DFT results

compound & space group & case & theory & remark & result \\
\hline
AsP₃Sb₄Sc₈ & I4/mmm, No. 139 & - & mBEEF & doubtful: it includes the strain energy of another functional's geometry & energy of mixing from Sc2AsSb and Sc2PSb in the P4/mmm structure -1.886 meV/atom \\
BaClSbSr & R3m, No. 160 & - & LAK & - & hole mass (harmonic mean over directions) 0.687 m_e \\
Au₄Ba₉Bi₂La & C2/m, No. 12 & middle dopant pair & hybrid DFT (HSE06) & doubtful: it includes the strain energy of another functional's geometry & interaction energy of the pair (negative for attraction) 0.001 eV \\
CuSeY₂ & R-3m, No. 166 & lanthanum atom occupying an yttrium lattice site (LaY), 1 of 14 replaced & DFT (PBEsol) & - & density of states within about 0.4 eV of the Fermi level 0.736 states/eV per atom \\
GeMo₃Si₅ (110) & Imm2, No. 44 & slab thickness = 12.2 Å & DFT (r2SCAN) & - & work function 4.5 eV \\
Al₂B₆Mg & - & slab cut parallel to the (10-10) plane, thickness ≈ 14 Å, indexed as {11-20} in the underlying hexagonal cell, Sn substituted for the outermost Al & SG4 & - & density of states within about 0.2 eV of the Fermi level 0.169 states/eV per atom \\
BaSn₂Te₃ (100) & C2/c, No. 15 & slab thickness = 14.0 Å & DFT (LDA) & - & computed smallest direct gap 1.002 eV \\
MgCd4Hg3S8 & P3m1 & Zn substituting for Hg (site 3 of 3), 1 in 9 & r2SCAN+D3(BJ) & - & substitution energy -1.5 eV \\
H₅K₃Mn & I4/mcm, No. 140 & neutral manganese self-interstitial (Mnᵢ), cell size N_atoms = 36 & DFT (LDA) & not the ground state & net spin moment of the cell 21 μB; largest spin moment on one atom 4.583 μB \\
CrFeGaMn & F-43m, No. 216 & neutral chromium on the manganese site (CrMn), cell size N_atoms = 32 & DFT (PBEsol) & - & density of states within about 0.4 eV of the Fermi level 1.000 states/eV per atom; spin polarisation near the Fermi level -10.22 %; net spin moment of the cell 0.885 μB; largest spin moment on one atom 0.283 μB \\
AuPdRhZr & Pmmm, No. 47 & neutral missing gold atom (VAu), 32-atom cell, chemical potentials of the pure elements & DFT (PBEsol) & - & defect formation energy 2.0 eV \\
CaLaCuGa & F-43m & (110) surface, 10.2 Å film & r2SCAN+SOC & - & surface energy 0.8 J/m² \\
Ba2UCuO6 & I4/m & S substituting for O (4-fold site), 1 in 18 & DFT (r2SCAN) & doubtful & net spin moment of the cell 3 μB \\
Al₃AsSb₂ (10-10) & P6₃mc, No. 186 & slab thickness = 3.7 Å & DFT (r2SCAN) & - & surface energy 0.5 J/m² \\
Br₃Cs₄I₉Pb₄ & Pm, No. 6 & - & hybrid DFT (HSE06) & - & mean distance from Br to its nearest neighbour 3.105 Å; mean distance from I to its nearest neighbour 3.185 Å \\
Ag₄CaSb & F-43m, No. 216 & - & DFT (PBEsol) & - & volume 20 Å³ per atom \\
Pd₂Se₆Te (0001) & P-31m, No. 162 & slab thickness = 4.8 Å & HISS & doubtful: it includes the strain energy of another functional's geometry & surface energy 0.0 J/m² \\
AsH₂InO₅ & P-1, No. 2 & zinc atom occupying an indium lattice site (ZnIn), 1 of 4 replaced & hybrid DFT (HSE06) & doubtful & computed widest gap near the Fermi level 2.262 eV \\
CrFe₅Ni₆ & C2/m, No. 12 & - & PET-OMat-S (machine-learned potential) & - & volume 11 Å³ per atom \\
MgO₃Si post-perovskite (110) & Cmcm, No. 63 & slab thickness = 5.2 Å & HISS & - & electron affinity 2.1 eV \\
Mg₂NbPd₃ (110) & P4/mmm, No. 123 & slab thickness = 8.2 Å & DFT (PBEsol) & - & work function 4.2 eV \\
Be₂SSe₄Zn₃ & Imm2, No. 44 & - & hybrid DFT (HSE06) & - & density 4.686 g/cm³; mean distance to the nearest neighbour 2.272 Å; lattice constant a 3.823 Å; lattice constant b 19.22 Å; lattice constant c 5.423 Å; mean distance from Zn to its 4 nearest neighbours 2.411 Å \\
As₂La₂Pd & P6₃/mmc, No. 194 & platinum atom occupying a palladium lattice site (PtPd), 1 of 6 replaced & HISS & - & density of states within about 0.4 eV of the Fermi level 0.129 states/eV per atom \\
CuNb₂Ni₉ & P4/mmm, No. 123 & vanadium atom occupying a niobium lattice site, 1 of 8 replaced & r2SCAN+rVV10+SOC & - & density of states within about 0.4 eV of the Fermi level 0.705 states/eV per atom \\